Calculated properties

Si(110), with one H on each top Si atom, etch step (*Si)(*SiH)SiF2 + H2O2(g) → (*SiH)SiF2(OH) + *Si(OH) (H2O2 breaking the Si-Si back bond; once the site has reacted with 1 HF), 1.25 nm² cell; r²SCAN+rVV10; change in supercell dipole along the outward surface normal, from the pre-reaction surface to the post-reaction surface free of gaseous products: 0.06 e Å
low-cristobalite SiO2(101) carrying 4.9 single (Q³) SiOH groups per 100 Å², reaction Mg-O-H* + ZnEt2 → Mg-O-ZnEt* + C2H6 (next cycle's ligand exchange; following O-H* + MgCp2 → O-Mg(C5H5)* + CpH and then O-Mg(C5H5)* + H2O → O-Mg(OH)* + CpH; the grafted Mg is bonded to two O and one OH of the surface), computational cell spanning 1.63 nm^2; r²SCAN+rVV10 (remark: other bonds change too; the starting surface has a lower form); change in the supercell dipole moment along the outward surface normal from the pre-reaction surface to the TS: 0.22 e Å; slab HOMO energy vs. vacuum after reaction (any gas-phase product removed): -5.99 eV; slab ε_LUMO referenced to the vacuum level (after the step, any evolved gas removed): -1.37 eV; Δμ_⊥ per cell after the step vs. the surface before it (positive outward, any gas product removed): 0.27 e Å